Computed values

## PtSrH4 (Immm, no. 71), Ag atom occupying a Pt lattice site, substituted fraction x = 1/6
LDA results
remark: doubtful: it includes the strain energy of another functional's geometry
substitutional energy: 2.81 eV

## Al2CuPt3 (P4/mmm, no. 123), (110) surface, 8.0 Å thick layer
r2SCAN+SOC results
mean density of states in a window of roughly ±0.2 eV centred on EF: 0.382 states/eV per atom

## AgAl (P-3), neutral Ag-on-Al antisite, 36-atom cell
r²SCAN results
mean density of states in a window of roughly ±0.4 eV centred on EF: 0.228 states/eV per atom

## SnTa2Se4 (Cm, no. 8)
HSE results
mean density of states in a window of roughly ±0.4 eV centred on EF: 0.310 states/eV per atom

## RhNb (Pmma, no. 51), Pt atom occupying a Rh lattice site (site 2 of 2), substituted fraction x = 1/12
r²SCAN results
remark: doubtful: the cell, or its vacuum, may be too small for this result
mean distance between the dopant and its 12 nearest neighbours: 2.818 angstrom

## Au2VNb2 (I4/mmm, no. 139), neutral Nb antisite on the vanadium site, supercell size: 25 atoms, reference: pure elements
PET-MAD-S 1.6 (machine-learned potential) results
energy of formation: -0.04 eV

## ScSe (scandium monoselenide) (P-6m2, no. 187), (11-20) surface, 16.3 Å thick layer
r²SCAN results
nearest-neighbor distance averaged over all atoms: 2.708 angstrom
geometric slab thickness excluding atomic radii: 14.98 angstrom
minimum interatomic distance: 2.617 angstrom

## ilmenite-type zinc metasilicate (R-3, no. 148), (11-20) surface, 9.5 Å thick layer
r²SCAN results
surface energy γ: 1.35 J/m2

## anatase-type zirconia, (110) surface, 4.2 Å thick layer
HSE06@PBE results
CBM depth below vacuum: 1.83 eV
lab value: ZrO2 (phase not stated): electron affinity = 2.5 eV

## As (arsenic) (P-3m1, no. 164), atomically thin sheet, layer count 2
r2SCAN+D3(BJ) results
VBM depth below vacuum: 5.26 eV

## Ca8Sr4Ba (C2/m, no. 12), (100) surface, 12.6 Å thick layer
GGA-PBEsol results
nearest-neighbor distance averaged over all atoms: 3.825 angstrom
geometric slab thickness excluding atomic radii: 12.07 angstrom
minimum interatomic distance: 3.691 angstrom

## RhYH6 (R-3m, no. 166), Ba atom occupying an Y lattice site, substituted fraction x = 1/4
optB88-vdW results
remark: doubtful: it includes the strain energy of another functional's geometry
substitutional energy: 2.29 eV